orthorhombic SnSi₃O₈ in Immm, orthorhombic
functional: DFT-PBE
bulk modulus: 232 GPa

tetragonal NbSiP in P4/nmm, tetragonal
functional: PET-OMat-S (machine-learned potential)
bulk modulus: 173 GPa

indium nitride (InN)
functional: PBE+D3(BJ)
bulk modulus: 128 GPa
measured: bulk modulus 139 GPa (wurtzite, from measured elastic constants)

orthorhombic tantalum aluminum carbide (Ta₃AlC₄) in Cmmm, orthorhombic
functional: MACE-MPA-0 (machine-learned potential)
bulk modulus: 320 GPa